Simulation summary

HfSiOxNy glass (Hf:Si = 71:29, O:N = 57:43) was studied in r2SCAN+rVV10 (remark: a learned potential made the glass), where its specific heat capacity in the harmonic approximation at 500 K equals 0.355 J/g·K and its specific heat capacity in the harmonic approximation at 600 K equals 0.370 J/g·K.

Within r2SCAN+rVV10, Al0.5Bi0.5O1.5 glass (remark: a learned potential made the glass; this method failed its lab check; its conductivities tend to be low) is found to have a thermal conductivity (Allen-Feldman, 300 K) of 0.593 W/(m·K) and a D_th at 300 K of 0.285 mm²/s.

Within r2SCAN+rVV10, AlSiBOxNy glass (Al:Si:B = 64:25:11, O:N = 61:39) (remark: a learned potential made the glass) is found to have a compressional wave velocity of 8.33 km s⁻¹ and a transverse sound velocity v_t of 4.71 km s⁻¹.

Ga0.46Zn0.32Mg0.22O1.23 glass was studied in DFT-r2SCAN (remark: a learned potential made the glass), where its static relative permittivity ε_r equals 11.167.

Fe0.9Ta0.1 glass was studied in DFT-r2SCAN (remark: a learned potential made the glass), where its specific heat capacity in the harmonic approximation at 100 K equals 0.206 J/g·K, its specific heat capacity in the harmonic approximation at 150 K equals 0.274 J/g·K, its specific heat capacity in the harmonic approximation at 200 K equals 0.308 J/g·K, its specific heat capacity in the harmonic approximation at 250 K equals 0.327 J/g·K, its specific heat capacity in the harmonic approximation at 300 K equals 0.338 J/g·K and its specific heat capacity in the harmonic approximation at 400 K equals 0.349 J/g·K.

amorphous Ge31Sb7Se62 was studied in r2SCAN+rVV10 (remark: a learned potential made the glass; this method failed its lab check; its conductivities tend to be low), where its thermal conductivity (Allen-Feldman, 300 K) equals 0.150 W/(m·K) and its D_th at 300 K equals 0.115 mm²/s.

Within r2SCAN+rVV10, AlOxNy glass (O:N = 61:39) (remark: a learned potential made the glass) is found to have a specific heat capacity in the harmonic approximation at 100 K of 0.204 J/g·K, a specific heat capacity in the harmonic approximation at 150 K of 0.376 J/g·K, a specific heat capacity in the harmonic approximation at 200 K of 0.533 J/g·K, a specific heat capacity in the harmonic approximation at 250 K of 0.665 J/g·K, a specific heat capacity in the harmonic approximation at 300 K of 0.771 J/g·K and a specific heat capacity in the harmonic approximation at 400 K of 0.918 J/g·K.

Within DFT-HSE06, Si0.49Ta0.41Ti0.1O2.205 glass (remark: a learned potential made the glass) is found to have a computed electronic band gap taking tail states into account of 4.941 eV.